DFT results

According to PBEsol, ZrCuPO5 (C2/c) (remark: doubtful) has a hole effective mass mh* harmonically averaged over directions of 5.122 m0. According to PBEsol, PdNaCsSi2 (P-6m2) has a hole effective mass mh* harmonically averaged over directions of 0.434 m0, a VRH shear modulus G of 8.79 GPa, an isotropic Young's modulus in the Voigt–Reuss–Hill (VRH) scheme of 23.36 GPa and an isotropic Poisson ratio (VRH) of 0.328. According to mBJ, CrZn3O6 (R3) (remark: doubtful) has a hole effective mass mh* harmonically averaged over directions of 1.192 m0. At the PBEsol level, AgCNSe (Pnnm) (+2.4% biaxial strain in the (010) plane) shows a hole effective mass mh* harmonically averaged over directions of 0.585 m0, a total energy per atom referenced to zero strain of 2.135 meV/atom and an average in-plane normal stress (+ tensile, − compressive) of 0.712 GPa.